Simulation summary

crystal  space group  system  functional  remark  result  expt.
cubic HfTaAl<sub>4</sub>  F-43m  -  DFT (r2SCAN)  -  density of states within about 0.4 eV of the Fermi level 0.428 states/eV per atom  -
(10-10) hexagonal Nb<sub>3</sub>CN<sub>2</sub> surface  P-62m  thickness t = 8.9 Å  N12  doubtful: it includes the strain energy of another functional's geometry  surface energy 2.8 J/m2  -
trigonal Fe<sub>2</sub>Si  P-3m1  Sn replacing Si, 1-in-12 replacement  DFT (PBEsol)  -  lattice constant a 3.912 Å; lattice constant c 4.819 Å; mean distance from the doped site to its 8 nearest neighbours 2.496 Å; change in volume per atom 2.438 %  -
monoclinic Bi<sub>5</sub>SbS<sub>2</sub>Te<sub>7</sub>  Cm  ultrathin sheet, thickness of 2 layers  rVV10  -  hole mass (harmonic mean over directions) 0.350 m_e  -
rhombohedral Mg<sub>4</sub>Ag<sub>3</sub>  R-3  neutral vacant Ag site, 28 atoms per supercell  vdW-DF-cx  doubtful  density of states within about 0.4 eV of the Fermi level 0.329 states/eV per atom  -
(110) tetragonal Ru<sub>2</sub>AuAl<sub>3</sub> surface  P4/mmm  thickness t = 8.7 Å  DFT (LDA)  doubtful: it includes the strain energy of another functional's geometry  surface energy 2.1 J/m2  -
TiAuCuIn  F-43m  -  DFT (PBEsol)  -  density of states within about 0.2 eV of the Fermi level 0.554 states/eV per atom; mean Fermi velocity 3.792 10⁵ m/s; shear modulus (Hill average) 29.38 GPa; Young's modulus (Hill average) 82.39 GPa; elastic constant C11 147.9 GPa; elastic constant C12 136.8 GPa  -
(001) orthorhombic NaIn<sub>2</sub>I<sub>3</sub> surface  Immm  thickness t = 14.3 Å  hybrid DFT (HSE06)  -  electron affinity 2.9 eV  -
MgScIr<sub>2</sub>Ga<sub>2</sub>  -  film with its surfaces parallel to the (11-20) planes, thickness ≈ 9 Å, Ge substituted for the outermost Ga  DFT (PBEsol)  doubtful  density of states within about 0.2 eV of the Fermi level 0.474 states/eV per atom  -
orthorhombic V<sub>3</sub>Al  Cmmm  -  DFT (r2SCAN)  -  theoretical band gap 0.0 eV  V3Al (phase not stated): band gap = 0 eV (a metal, no gap)
Ti3Mn8Ga  P3m1  Hf substituting for Ti (next to 12 Mn and 4 Ti), 1 in 9  r2SCAN+rVV10+SOC  -  density of states within about 0.4 eV of the Fermi level 1.036 states/eV per atom  -
MnAl2Si  P63/mmc  -  DFT (LDA)  -  density of states within about 0.4 eV of the Fermi level 0.450 states/eV per atom  -
hexagonal Mg<sub>3</sub>Y<sub>3</sub>Au<sub>2</sub>Ga  P-62m  -  DFT (PBEsol)  -  density of states within about 0.4 eV of the Fermi level 0.639 states/eV per atom  -
(101) tetragonal NbRh surface  P4/mmm  thickness t = 6.8 Å  DFT (PBEsol)  -  surface energy 2.6 J/m2  -
fcc Cu  -  As on a lattice site, 1-in-27 replacement  hybrid DFT (HSE06)  doubtful  density of states within about 0.4 eV of the Fermi level 0.250 states/eV per atom  -
(010) monoclinic Pb<sub>5</sub>CdSe<sub>6</sub> surface  C2/m  thickness t = 19.1 Å  DFT (r2SCAN)  -  surface energy 0.4 J/m2  -
(100) tetragonal Mn<sub>2</sub>Ga<sub>5</sub> surface  P4/mbm  thickness t = 8.7 Å  DFT (r2SCAN)  -  net magnetic moment 0.9 μB/atom  -
tetragonal AgCuTl<sub>2</sub>Cl<sub>6</sub>  I4/mmm  Pb replacing Tl, 1-in-8 replacement  HSE12s  -  density of states within about 0.4 eV of the Fermi level 0.227 states/eV per atom  -
Fe3IrSi4  R3  Ge substituting for Si (next to 6 Fe, 1 Ir and 6 Si), 1 in 16  DFT (PBEsol)  -  density of states within about 0.4 eV of the Fermi level 0.736 states/eV per atom; spin polarisation near the Fermi level 4.53 %; net spin moment of the cell 4.59 μB; largest spin moment on one atom 0.486 μB  -
Ir6Al2B  -  (111) film, about 9 Å thick (on the ordered crystal's own axes), with Ga for the outermost Al  DFT (PBEsol)  -  density of states within about 0.2 eV of the Fermi level 0.895 states/eV per atom  -
rhombohedral Zr<sub>3</sub>Mo<sub>3</sub>N<sub>4</sub>  R32  Ti replacing Zr, 1-in-12 replacement  hybrid DFT (HSE06)  -  density of states within about 0.4 eV of the Fermi level 0.373 states/eV per atom  -
monoclinic Ti<sub>2</sub>Si<sub>3</sub>Ge  C2  -  PET-MAD-S 1.6 (machine-learned potential)  -  volume 14 Å³/atom  -
PdCoO<sub>2</sub> delafossite  -  Sn replacing Co, 1-in-7 replacement  DFT (r2SCAN)  -  density of states within about 0.4 eV of the Fermi level 0.310 states/eV per atom  -
tetragonal Y<sub>5</sub>GaAl<sub>4</sub>  P4/mmm  -  OFR2  -  density of states within about 0.2 eV of the Fermi level 0.373 states/eV per atom  -